* Al₂PBi (space group Pmc2₁, #26): DFT (LDA) (remark: doubtful: it includes the strain energy of another functional's geometry) E_f -0.21 eV atom⁻¹
* Lu₃AuO₆ (space group P1̄, #2): N12 E_f -2.67 eV atom⁻¹
* Sr₂TiPtO₆ (space group I4/m, #87): LAK (remark: doubtful: it includes the strain energy of another functional's geometry) E_f -2.65 eV atom⁻¹
* Rb₂AuAgS₂ (space group C2/m, #12): DFT (r2SCAN) E_f -0.83 eV atom⁻¹
* BaAuZn₂Ga (space group I4mm, #107): DFT (r2SCAN) E_f -0.46 eV atom⁻¹
* MgIrRhAl (space group F4̄3m, #216): MACE-MPA-0 (machine-learned potential) E_f -0.77 eV atom⁻¹
* ZrV₂C₂ (space group R3̄m, #166): hybrid DFT (HSE06) E_f -0.66 eV atom⁻¹
* Pb₂MgSnSe₄ (space group P2/m, #10): MACE-MPA-0 (machine-learned potential) E_f -0.67 eV atom⁻¹
* Nb₄InC₂Se (space group P6̄m2, #187): DFT (PBEsol) E_f -0.64 eV atom⁻¹
* ZrNbAl4 (space group F-43m): MACE-MPA-0 (machine-learned potential) E_f -0.41 eV atom⁻¹
* Er₄Au₃Li (space group P4/mmm, #123): DFT (PBEsol) (remark: not the ground state) E_f -0.67 eV atom⁻¹
* Y₃NiAl₃Ge₂ (space group P6̄2m, #189): MS2 E_f -0.79 eV atom⁻¹